MACE-MPA-0 (machine-learned potential) gives Ga3 Ir1 La1 in I4mm, tetragonal (fixed LaNiGa₃ cell) a lowest optical-branch frequency at the BZ center (negative for an imaginary mode) of 65.92 1/cm.
GFN1-xTB (tight binding) predicts that InGaBAlP4 in Pm (-3.6% uniaxial strain along [001]) has a lowest optical-branch frequency at the BZ center (negative for an imaginary mode) of 32.68 1/cm.
DFT-PBEsol gives A15 V₃Ir (uniaxial strain ∥ [001]: +1.5%) a lowest optical-branch frequency at the BZ center (negative for an imaginary mode) of 132.9 1/cm.
PET-OMAD-S (machine-learned potential) gives ordered SnS₀.₂₅Te₀.₇₅ in R3̄m, rhombohedral (uniaxial strain ∥ [112̄0]: -1%) a lowest optical-branch frequency at the BZ center (negative for an imaginary mode) of 23.82 1/cm.
rVV10 predicts that ordered In₀.₇₅Ga₀.₂₅Se₀.₅S₀.₅ in R3m, rhombohedral (at a pressure of 1.5 GPa) has a lowest optical-branch frequency at the BZ center (negative for an imaginary mode) of 26.26 1/cm.
DFT-r2SCAN gives Cd2Zn2SeS3 in C2 (on the lattice of Mg2Zn2SeS3) a lowest optical-branch frequency at the BZ center (negative for an imaginary mode) of 53.98 1/cm, an orientationally averaged electronic relative permittivity ε_r,∞ of 5.727 and a directionally averaged long-wavelength refractive index of 2.393.
DFT-r2SCAN predicts that ordered Sn₀.₃₇₅Ge₀.₆₂₅ in Cm, monoclinic (ε_biax = +2% in the (001) plane) has a lowest optical-branch frequency at the BZ center (negative for an imaginary mode) of 45.20 1/cm.
DFT-PBEsol gives Ba4 H1 I1 N2 in R3̄m, rhombohedral (uniaxial strain ∥ [0001]: +2.25%) a lowest optical-branch frequency at the BZ center (negative for an imaginary mode) of 20.04 1/cm.
DFT-r2SCAN gives C4 Ge3 Pb1 in Pm, monoclinic a lowest optical-branch frequency at the BZ center (negative for an imaginary mode) of 25.91 1/cm.
BEEF-vdW gives Fe3Ge in Pm-3m (-3% uniaxial strain along [111]) a lowest optical-branch frequency at the BZ center (negative for an imaginary mode) of 169.5 1/cm.
PET-MAD-S 1.6 (machine-learned potential) predicts that PbSe2 in I4/mcm (+1.5% biaxial strain in the (001) plane) has a lowest optical-branch frequency at the BZ center (negative for an imaginary mode) of -25.57 1/cm.
DFT-r2SCAN gives Y3TaS7 in Cmcm a lowest optical-branch frequency at the BZ center (negative for an imaginary mode) of -103.5 1/cm.
PET-OMAD-S+D3(BJ) (machine-learned potential) predicts that Bi1 N1 Sr2 Zn1 in P2₁/m, monoclinic has a lowest optical-branch frequency at the BZ center (negative for an imaginary mode) of 43.87 1/cm, a lattice thermal conductivity (κ_xx + κ_yy + κ_zz)/3 at 300 K of 2.165 W m⁻¹ K⁻¹ and a mean κ_lat of the monoisotopic crystal at T = 300 K of 2.175 W m⁻¹ K⁻¹.
MACE-MPA-0+D3(BJ) (machine-learned potential) predicts that Ag1 In1 Mn2 Te4 in I4̄2m, tetragonal (biaxially strained by +1.5% in the (001) plane, cell otherwise fixed) has a lowest optical-branch frequency at the BZ center (negative for an imaginary mode) of 38.51 1/cm.
DFT-HSE06 gives Nb1 Ni5 in F4̄3m, cubic (at a pressure of 6 GPa) a lowest optical-branch frequency at the BZ center (negative for an imaginary mode) of 115.1 1/cm.
MACE-MPA-0 (machine-learned potential) gives Hf2 S1 in P6₃/mmc, hexagonal (ε_biax = +2.4% in the (101̄0) plane) a lowest optical-branch frequency at the BZ center (negative for an imaginary mode) of 55.49 1/cm.